Task: estimate the r2SCAN result for BaNi₂P₂ in I4/mmm (+2.4% (001) biaxial strain).
Answer: lowest optical phonon at the zone centre (negative if imaginary) 60.40 cm⁻¹

Q: What does WC give for cubic MgO₂ (-3% uniaxial strain parallel to [001])?
A: The lowest optical phonon at the zone centre (negative if imaginary) is 208.2 cm⁻¹.

Q: What does r2SCAN give for ScSbFe₂O₆ in R3 (remark: not the ground state)?
A: The lowest optical phonon at the zone centre (negative if imaginary) is -809.9 cm⁻¹.

As measured, unstrained Ca3SiO5 (alite) has a refractive index of 1.7. As measured, unstrained Ca3SiO5 (phase not stated) has a size of the birefringence of 0.009.
Q: What does r2SCAN give for Ca₃SiO₅ in P4̄3m (constrained to the Ca₃GeO₅ lattice)?
A: The lowest optical phonon at the zone centre (negative if imaginary) is 156.0 cm⁻¹, the mean electronic relative permittivity is 3.086, the long-wavelength refractive index (mean over directions) is 1.757 and the birefringence (extraordinary less ordinary index) is 0.000.

Task: estimate the r2SCAN result for Sc₂GaAlN₄ in P4/mmm.
Answer: lowest optical phonon at the zone centre (negative if imaginary) 107.3 cm⁻¹

Task: estimate the r2SCAN result for LuScAu2O6 in P2/m (+4.5% biaxial strain in the (100) plane, other dimensions held).
Answer: lowest optical phonon at the zone centre (negative if imaginary) -30.50 cm⁻¹

Task: estimate the PET-OMat-S (machine-learned potential) result for Rb₂PbSb₂ in Ibam.
Answer: lowest optical phonon at the zone centre (negative if imaginary) 35.25 cm⁻¹

Q: What does HSE06 give for A15 V₃Ir (+2.4% (111) biaxial strain)?
A: The lowest optical phonon at the zone centre (negative if imaginary) is 141.1 cm⁻¹.